DFT results

With HLE16, we obtain for a neutral N-on-Cl antisite defect in monoclinic BaN3Cl in P21/m, no. 11 (simulation box of 30 atoms) a net spin magnetic moment per cell of 1.997 Bohr magnetons and a largest local magnetic moment (spin contribution) of 1.425 Bohr magnetons. Calculations on monoclinic Mg3Al2Cd16Te21 in Cm, no. 8 (widely separated impurity pair) with r²SCAN+SOC (remark: doubtful: it includes the strain energy of another functional's geometry) yield a defect pairing energy (negative when pairing is favourable) of 0.180 eV. Calculations on substitutional W on the Ta site (next to 2 Nb, 8 Ta and 4 V) in monoclinic Ta3NbV in C2/m, no. 12 (doped with 8.33% tungsten) with vdW-DF2 (remark: doubtful: the k-mesh, or the interpolation on it, may be too coarse) yield a mean density of states in a window of roughly ±0.4 eV centred on EF of 1.359 states/eV per atom. With WC, we obtain for tetragonal Ca2BiAs (110) in P4/mmm, no. 123 (film thickness 12.5 Å) an E_vac − EF of 3.6 eV.